First-principles data

| Crystal | Symmetry | Case | Functional | Remark | Result |
|---|---|---|---|---|---|
| splitting of Ni(CH₂CHCH₂)₂* into Ni(CH₂CHCH₂)* and CH₂CHCH₂* on the (010) face of NiSi terminated by nickel and silicon (b the shortest axis, c the longest) | - | - | harmonic transition-state theory on rev-vdW-DF2 | this method missed its lab check on barriers | lg(k_fwd/s⁻¹) at 200 °C 9.3; lg(k_fwd/s⁻¹) at 300 °C 10.2; lg(k_fwd/s⁻¹) at 400 °C 10.8; log10 of the reverse reaction rate per site in s⁻¹ at unit coverages and 300 °C 0.8; log₁₀ of the surface reaction probability per collision from the gas phase at 300 °C 0.0 |
| transition state for S diffusion into the stepped Mo(321) surface | - | θ = 1.8 S atoms nm⁻², between the preferred surface site and the preferred subsurface site 2.15–4.3 Å deep | rev-vdW-DF2 | the saddle leads to a state with a displaced host atom | max. host atom displacement 1.99 angstrom; energy penalty for host lattice deformation 6.35 eV |
| 4H-CSi | P6₃mc | P at the Si position neighboring a C monovacancy, C(k) and Si(k) sites, spin moment 1 μB in the +2 charge state and 0 μB in the +1 charge state, with the +1 state in a metastable geometry | DFT (r2SCAN) | such values missed their lab check | spectral width of the emission at T = 0 K (e⁻ capture, initial q = +2) 0.37 eV |
| ordered Hf₀.₅Zr₀.₅O₂ | Pc | Mg at the Hf position neighboring an O monovacancy, polar orthorhombic phase, Hf and Zr in alternate (001) planes, charge -1, spin 1/2, on the O site with 2 Hf and 1 Zr at a mean 2.11 Å, about C1 symmetry, nucleus: Zr with 7 O at 2.04 to 2.28 Å, 3.54 Å from the atom with the most spin | hybrid DFT (HSE06) | the isotropic part is numerically unsure by about 3 MHz; the isotropic part lacks core polarization | smallest-magnitude principal value of the ⁹¹Zr hyperfine tensor -12.3 MHz; ⁹¹Zr principal hyperfine coupling constant of intermediate magnitude -13.3 MHz; ⁹¹Zr principal hyperfine coupling constant of largest magnitude -14.6 MHz |
| BN | P6₃mc | B4 structure, fully relaxed (pure) shear in the (10-10)[-12-10] system | DFT (r2SCAN) | - | deformation energy (21% strain in shear) 304.2 meV per atom; deformation energy (22.8% strain in shear) 347.5 meV per atom; deformation energy (23.6% strain in shear) 367.7 meV per atom |
| aqueous conversion of [Fe(C6H4O2)(OH)(H2O)2]⁻ (distorted trigonal bipyramidal, quintet, ligand bound by 2 phenolic O) to [Fe(C6H4O2)(OH)]⁻ (trigonal planar, quintet, ligand bound by 2 phenolic O) | - | balanced by liquid water; ligand, in any protonation state: catecholate | PBE0-D3(BJ)/SMD//B3LYP-D4 with no outer waters | not checked against measurements | standard-state Gibbs free energy change (25 °C) -0.2 kJ mol⁻¹ |
| Ca-substituted wurtzite ZnS (41.7% cation-site substitution) | - | no applied stress, one SQS realization with cell contents Zn₂₈Ca₂₀S₄₈, uniformly poled (one domain) | hybrid DFT (HSE06) | not checked against measurements | elastic stiffness constant C11 64 GPa; elastic stiffness constant C12 41 GPa; elastic stiffness constant C13 38 GPa; elastic stiffness constant C33 55 GPa; elastic stiffness constant C44 19 GPa |
| θ-Al2O3 | C2/m | interstitial Fe, in the lowest form on its migration path | DFT-PBEsol | a rival form or path lies close; the supercell may bias an open shell's anisotropy; not checked against measurements | lowest principal value of the force dipole tensor at defect charge q = +3, Fermi level at the top of the valence band (positive when it dilates the crystal) 12.5 eV; middle principal elastic dipole moment at charge +3, Fermi level at VBM (sign convention: positive expands the crystal) 17.7 eV; maximum principal elastic dipole, charge +3, EF − E_VBM = 0 (positive for expansion) 27.3 eV |